Task: estimate the PBE+D3(BJ) result for MoSTe in P-3m1 (+1.5% biaxial strain in the (0001) plane).
Answer: energy relative to the unstrained cell 5.606 meV/atom and mean in-plane stress, positive in tension 2.969 GPa

Task: estimate the DFT (r2SCAN) result for stannite-type Cu₂ZnSnSe₄ (biaxial ε∥ = +0.5%, (100) plane).
Answer: energy relative to the unstrained cell 0.247 meV/atom and mean in-plane stress, positive in tension 0.348 GPa

Task: estimate the PET-OMat-S (machine-learned potential) result for ordered Sc₀.₈Ga₀.₂N in C2/m, monoclinic (biaxial ε∥ = +2%, (100) plane).
Answer: energy relative to the unstrained cell 10.97 meV/atom and mean in-plane stress, positive in tension 7.535 GPa

Task: estimate the PET-MAD-S 1.6 (machine-learned potential) result for Ba3SrNb2O9 in P-3m1 (+2% uniaxial strain along [0001], other dimensions held).
Answer: energy relative to the unstrained cell 1.756 meV/atom and uniaxial stress, positive in tension 1.787 GPa

Task: estimate the DFT (PBEsol) result for CuPt-ordered GaP₀.₅As₀.₅ in R3m, rhombohedral (biaxial ε∥ = -0.75%, (112̄0) plane).
Answer: energy relative to the unstrained cell 1.268 meV/atom and mean in-plane stress, positive in tension -1.278 GPa

Task: estimate the SevenNet-l3i5+D3(BJ) (machine-learned potential) result for MgCdZn₄O₆ in Cm, monoclinic ([010] axis strained by -2.4%, remaining dimensions unchanged).
Answer: energy relative to the unstrained cell 4.108 meV/atom and uniaxial stress, positive in tension -4.344 GPa

Q: What does PBE+D3(BJ) give for WMo3S6Se2 in P3m1 (+4.5% biaxial strain in the (0001) plane, other dimensions held)?
A: The energy relative to the unstrained cell is 55.01 meV/atom and the mean in-plane stress, positive in tension is 10.24 GPa.

Task: estimate the rigid-ion Morse (force field) result for ordered Ba₀.₅Sr₀.₅ZrO₃ in P4/mmm, tetragonal (-0.8% uniaxial strain parallel to [100]).
Answer: energy relative to the unstrained cell 1.085 meV/atom and uniaxial stress, positive in tension -3.032 GPa

Task: estimate the PET-OMat-S (machine-learned potential) result for zinc-blende ZnO (biaxially strained by -4.5% in the (110) plane, cell otherwise fixed).
Answer: energy relative to the unstrained cell 49.18 meV/atom and mean in-plane stress, positive in tension -15.32 GPa

Task: estimate the MEAM (force field) result for PtCu₄ in R3̄m, rhombohedral (biaxial ε∥ = +0.5%, (0001) plane).
Answer: energy relative to the unstrained cell 0.545 meV/atom and mean in-plane stress, positive in tension 1.342 GPa

Q: What does MACE-MPA-0+D3(BJ) (machine-learned potential) give for ordered ZnGa₀.₅Al₁.₅O₄ in Cm, monoclinic (biaxial ε∥ = -0.75%, (001) plane)?
A: The energy relative to the unstrained cell is 0.899 meV/atom and the mean in-plane stress, positive in tension is -1.888 GPa.

Task: estimate the PET-OMAD-S (machine-learned potential) result for ZrTiNbN₃ in Imm2, orthorhombic (-2.25% uniaxial strain parallel to [100]).
Answer: energy relative to the unstrained cell 5.120 meV/atom and uniaxial stress, positive in tension -7.000 GPa

Q: What does PET-OMat-S (machine-learned potential) give for rutile NiF₂ (biaxially strained by +1.6% in the (001) plane, cell otherwise fixed)?
A: The energy relative to the unstrained cell is 4.124 meV/atom and the mean in-plane stress, positive in tension is 3.436 GPa.

Q: What does DFT (PBEsol) give for MoN in P6₃/mmc, hexagonal (+2.4% uniaxial strain parallel to [0001])?
A: The energy relative to the unstrained cell is 11.88 meV/atom and the uniaxial stress, positive in tension is 15.93 GPa.

Q: What does non-SCC DFTB (tight binding) give for β-tridymite SiO2 in P63/mmc (-1% biaxial strain in the (0001) plane)?
A: The energy relative to the unstrained cell is 3.016 meV/atom and the mean in-plane stress, positive in tension is -2.994 GPa.

Task: estimate the rigid-ion Morse (force field) result for ordered Ba₀.₅Sr₀.₅TiO₃ in Fm3̄m, cubic (biaxial ε∥ = -1.5%, (111) plane).
Answer: energy relative to the unstrained cell 6.888 meV/atom and mean in-plane stress, positive in tension -6.066 GPa

Q: What does DFT (PBE) give for laffittite (AgHgAsS₃) (biaxial ε∥ = +0.8%, (010) plane)?
A: The energy relative to the unstrained cell is 0.423 meV/atom and the mean in-plane stress, positive in tension is 0.412 GPa.

Task: estimate the PET-OMat-S (machine-learned potential) result for MnFeAs in P6̄2m, hexagonal (biaxial ε∥ = -1.5%, (101̄0) plane).
Answer: energy relative to the unstrained cell 3.701 meV/atom and mean in-plane stress, positive in tension -3.092 GPa

Q: What does rigid-ion Morse (force field) give for ordered Zr₀.₅Ti₀.₅O₂ in Pmn2₁, orthorhombic (+3% uniaxial strain parallel to [100])?
A: The energy relative to the unstrained cell is 10.82 meV/atom and the uniaxial stress, positive in tension is 5.851 GPa.

Q: What does PET-OMat-S (machine-learned potential) give for ZrSn3S8 in R-3m (-3% uniaxial strain along [0001], other dimensions held)?
A: The energy relative to the unstrained cell is 5.441 meV/atom and the uniaxial stress, positive in tension is -2.439 GPa.

Task: estimate the DFT (PBEsol) result for ordered CdS₀.₈Te₀.₂ in R3m, rhombohedral (-1.5% uniaxial strain parallel to [0001]).
Answer: energy relative to the unstrained cell 1.319 meV/atom and uniaxial stress, positive in tension -0.959 GPa

Q: What does DFT (PBEsol) give for CaF2-type NiSi₂ (biaxially strained by +3% in the (110) plane, cell otherwise fixed) (remark: doubtful)?
A: The energy relative to the unstrained cell is 23.61 meV/atom.

Q: What does DFT (PBEsol) give for ScGaAl2N4 in Cm (+2.4% biaxial strain in the (010) plane)?
A: The energy relative to the unstrained cell is 13.74 meV/atom and the mean in-plane stress, positive in tension is 7.766 GPa.

Q: What does DFT (PBEsol) give for CsAuTe in Pmma, orthorhombic (biaxial ε∥ = -1.2%, (001) plane)?
A: The energy relative to the unstrained cell is 0.838 meV/atom and the mean in-plane stress, positive in tension is -0.288 GPa.